When an In atom (bonded to 5 O at 2.09 to 2.31 Å) in amorphous InGaZnO4 of low density (4.75 g/cm³) (defect-free, quenched sample 2) is calculated with r2SCAN with semicore states (remark: such values missed their lab check, which had only other elements; a learned potential made the glass), the C_Q(¹¹⁵In) is -170 MHz.